According to r²SCAN+rVV10, Hf(OtBu)4 adsorbed on bare W(110) (coverage 0.67 per nm², intact) has a deformation energy of the surface of 0.69 eV, a deformation energy of the adsorbate of 4.38 eV, an interaction energy of the deformed adsorbate and surface of -8.39 eV and a nonlocal dispersion term of the adsorption energy of -1.98 eV.

At the r²SCAN+rVV10 level, SiMe4 adsorbed on TiN(111), with a full layer of O in the places of the next N (coverage 1.08 per nm², intact) (remark: an idealized termination) shows a deformation energy of the surface of 0.00 eV, a deformation energy of the adsorbate of 0.00 eV, an interaction energy of the deformed adsorbate and surface of -0.36 eV and a nonlocal dispersion term of the adsorption energy of -0.31 eV.